DFT results

With r²SCAN on r²SCAN+rVV10 geometries, we obtain for a substrate-free Hf₀.₅Zr₀.₅O₂ film 5 cation layers thick, cut parallel to the (1̄11) plane of the monoclinic P21/c crystal (Hf and Zr ordered in alternating planes, 2 × (O → NH) per face per 44 Å² surface cell) (remark: not checked against measurements; sensitive to the arrangement of H) an absolute difference in E_vac between the top and bottom surfaces of 0.02 eV.
Calculations on ZrCu4Ag (space group F-43m) (r2SCAN structure) with PBEsol + Boltzmann transport with a constant mean free path (remark: the same calculation in r2SCAN missed its lab check; the mean Hall coefficient's sign depends on the scattering that is assumed) yield an ordinary Hall coefficient for ωcτ ≪ 1 at 295 K (RH < 0 for electrons) of 0.995 ×10⁻¹⁰ m³/C.
Calculations on AuCu3-type YIn3 (space group Pm-3m) (r2SCAN structure) with HSE06 + Boltzmann transport with a constant mean free path (remark: the same calculation in r2SCAN missed its lab check) yield an apparent carrier concentration from the magnitude of the mean Hall coefficient at 295 K of 6.45 ×10²² cm⁻³ and a ratio of Hall mobility to mean free path (in nm) at 295 K of 0.862 cm² V⁻¹ s⁻¹.
Calculations on gaseous Mo(CO)4(OH2) (name: aquatetracarbonylmolybdenum) with B2GP-PLYP-D3(BJ)//ωB97X-D3(BJ) (remark: not checked against measurements) yield a vertical IE of 7.92 eV, an adiabatic ionisation potential (AIP) of 7.66 eV, an EA_adiab of 1.15 eV and an anion vertical electron detachment energy (VEDE) of 1.58 eV.
Calculations on the reaction OH* + ethanedithiol → C2H5S2* + H2O (ethanedithiol = 1,2-ethanedithiol) on methylated amorphous SiO₂ with 2.8 Si-CH₃/nm² and 1.4 OH/nm² (model of SiOCH) (supercell area 1.45 nm², p_gas = 10 Pa) with transition-state theory on ωB97M-V//r²SCAN+rVV10 (remark: r2SCAN+rVV10 missed its lab check on sticking probabilities; a lower path may exist; one patch of a glass that a learned potential made; the slab may have a lower form; with estimated vibrations) yield a log10 of the net rate per site in s⁻¹ at 150 °C, for this reaction in the absence of competing ones of -13.6, a log10 of the net rate per site in s⁻¹ at 250 °C, for this reaction in the absence of competing ones of -11.1, a log10 of the net rate per site in s⁻¹ at 350 °C, for this reaction in the absence of competing ones of -9.4 and a log10 of the net rate per site in s⁻¹ at 450 °C, for this reaction in the absence of competing ones of -8.1.
Calculations on the gas-phase dissociative ionization e⁻ + InMe(NMe3) → InMe + NMe3⁺ + 2 e⁻ with ωB97M-V//ωB97X-D3(BJ) (remark: not checked against measurements) yield a thermodynamic energy threshold E_thr at 0 K of 8.19 eV.
With r²SCAN on r²SCAN+rVV10 geometries, we obtain for a surface Mo atom (bonded to 10 Mo, and to N and Sn of the adsorbate; 0.2 Å above the adsorbate-free surface's top heavy atom; one of 2 alike) beside intact adsorbed Sn(NMe2)4 on bare Mo(110) (coverage 0.89 per nm²) (remark: at best metastable, as a reacted form is lower) an atoms-in-molecules (AIM) charge on Mo in the ground state of 0.25 e and an atoms-in-molecules (AIM) charge on Mo with the core vacancy present and its charge counted of -0.20 e.
Calculations on a single Cu adatom on Co(0001) with Pt in a quarter of its top layer with transition-state theory on r²SCAN+rVV10 with RPBE's prefactor (remark: not checked against measurements; the added element's arrangement is assumed) yield a per-path rate constant for hopping in the lowest-barrier direction at 25 °C of 4.9e+08 s⁻¹, a per-path rate constant for hopping in the lowest-barrier direction at 100 °C of 2.4e+09 s⁻¹, a per-path rate constant for hopping in the lowest-barrier direction at 250 °C of 1.5e+10 s⁻¹ and a per-path rate constant for hopping in the lowest-barrier direction at 400 °C of 4e+10 s⁻¹.